{"compound": "ZnMn₂TiO₆", "space_group": "R3", "system": "biaxially strained by -0.75% in the (0001) plane", "method": "DFT (r2SCAN)", "average electron effective mass [m0]": 2.12}
{"compound": "K₄Na₂SbBi", "space_group": "P-6m2", "method": "DFT-PBEsol", "remark": "doubtful: the gap is so narrow that the bands may be inverted", "average electron effective mass [m0]": 0.07}
{"compound": "LiHgSeH", "space_group": "R-3m", "method": "TASK", "average electron effective mass [m0]": 0.21}
{"compound": "Cd5MgSTe5", "space_group": "Pmm2", "method": "PBEsol+U", "average electron effective mass [m0]": 0.08}
{"compound": "HfWO₅", "space_group": "C2/m", "system": "ordered Cm structure with 86% unlike-atom pairs", "method": "DFT (r2SCAN)", "remark": "doubtful", "average electron effective mass [m0]": 0.52}
{"compound": "Ag₂ZnSiS₂Se₂", "space_group": "C2", "method": "DFT-PBEsol", "average electron effective mass [m0]": 0.14}
{"compound": "Rb4AgH5", "space_group": "R-3m", "method": "DFT-PBEsol", "average electron effective mass [m0]": 0.40}
{"compound": "CuNbO₃", "space_group": "R-3", "method": "DFT (r2SCAN)", "average electron effective mass [m0]": 2.50}
{"compound": "MgSnN₂O₈", "space_group": "C2/m", "method": "DFT (r2SCAN)", "average electron effective mass [m0]": 0.49}
{"compound": "Sb₇O₅F₁₁", "space_group": "C2", "method": "DFT-PBEsol", "remark": "doubtful", "average electron effective mass [m0]": 1.22}
{"compound": "BaAl2O4", "space_group": "P6322", "method": "hybrid DFT (HSE06)", "average electron effective mass [m0]": 0.44}
{"compound": "Ba₂Lu₂O₅", "space_group": "Ima2", "method": "DFT (r2SCAN)", "average electron effective mass [m0]": 0.52}
{"compound": "Pb₃In₂O₆", "space_group": "I4/mmm", "method": "DFT (r2SCAN)", "average electron effective mass [m0]": 0.48}
{"compound": "C₁₄H₁₆N₂Se₆", "space_group": "P-1", "system": "external pressure of 4 GPa", "method": "r²SCAN+D3(BJ)", "average electron effective mass [m0]": 1.42}
{"compound": "Ga5Al3Se7S", "space_group": "P3m1", "system": "at 1.5 GPa", "method": "r²SCAN+D3(BJ)", "average electron effective mass [m0]": 0.60}
{"compound": "C₂H₄N₂O₂", "space_group": "P2₁/c", "method": "DFT (LDA)", "average electron effective mass [m0]": 1.46}
{"compound": "CsNaGeF₆", "space_group": "P312", "method": "DFT-PBEsol", "average electron effective mass [m0]": 0.65}
{"compound": "Hf₂N₂O", "space_group": "C2/m", "method": "DFT-PBEsol", "average electron effective mass [m0]": 1.35}
{"compound": "gamma-gallium selenide", "system": "+1% uniaxial strain parallel to [11-20]", "method": "r²SCAN+D3(BJ)", "average electron effective mass [m0]": 0.14, "measured": "unstrained GaSe (phase not stated): electron mass = 0.5 m_e (in the basal plane)"}
{"compound": "LiCd₂InSe₄", "space_group": "I-42m", "system": "biaxially strained by +1.5% in the (001) plane", "method": "vdW-DF", "average electron effective mass [m0]": 0.15}
{"compound": "PdTe₂Br₆", "space_group": "P-1", "system": "external pressure of 2 GPa", "method": "MS-B86bl", "average electron effective mass [m0]": 0.52}
{"compound": "B₆NP₅", "space_group": "Pmm2", "system": "biaxially strained by +1.5% in the (001) plane", "method": "TASK", "average electron effective mass [m0]": 0.33}
{"compound": "C₂N₄O₄S₃", "space_group": "C2/c", "method": "r²SCAN+D3(BJ)", "remark": "doubtful", "average electron effective mass [m0]": 3.43}
{"compound": "RbAu₂PSe₄", "space_group": "I222", "system": "biaxially strained by +2.25% in the (001) plane", "method": "DFT (r2SCAN)", "remark": "doubtful", "average electron effective mass [m0]": 0.37}
{"compound": "C9H9NO2", "space_group": "P-1", "system": "-1.2% biaxial strain in the (001) plane", "method": "rVV10", "average electron effective mass [m0]": 1.40}
{"compound": "Na₂CaGe", "space_group": "Fm-3m", "method": "HSEsol", "remark": "doubtful", "average electron effective mass [m0]": 0.03}
{"compound": "Cs₂ThBr₆", "space_group": "Fm-3m", "system": "using the Cs₂ThI₆ cell parameters", "method": "hybrid DFT (HSE06)", "average electron effective mass [m0]": 0.45}
{"compound": "Ti2NbVO8F2", "space_group": "Cm", "system": "on the lattice of Zr2NbVO8F2", "method": "DFT-PBEsol", "remark": "doubtful", "average electron effective mass [m0]": 2.08}
{"compound": "ordered Sn₀.₂₅Ge₀.₅Si₀.₂₅O₂", "space_group": "Cmmm", "system": "+1.6% uniaxial strain parallel to [010]", "method": "DFT-PBEsol", "average electron effective mass [m0]": 0.25}
{"compound": "SnC", "space_group": "P63mc", "system": "+1.6% uniaxial strain along [11-20], other dimensions held", "method": "DFT-PBEsol", "average electron effective mass [m0]": 0.08}
{"compound": "ZrSn₂O₆", "space_group": "P-31m", "method": "DFT (LDA)", "average electron effective mass [m0]": 0.38}
{"compound": "C10H18Br2N4S2Sn", "space_group": "P-1", "system": "-1.2% uniaxial strain along [010]", "method": "HISS", "remark": "doubtful: the cell's symmetry or starting geometry may have kept it from a lower structure", "average electron effective mass [m0]": 2.58}